When substitutional Ag at the Rh site of the Σ5 (310)[001] symmetric tilt grain boundary in CsCl-type RhAl (one solute atom per 0.84 nm²) is calculated with PBEsol (remark: not checked against measurements), the lowest segregation energy, referenced to a substitutional site in bulk RhAl (negative values favour segregation) is -1.37 eV.